First-principles data

r²SCAN run on cobalt silicide Co₉Si₄ [I4/mcm, tetragonal] finished: cell volume per atom = 13 Å³ per atom
r²SCAN run on Zr₄ON₄ [C2/m, monoclinic] finished: E_form = -2.0 eV atom⁻¹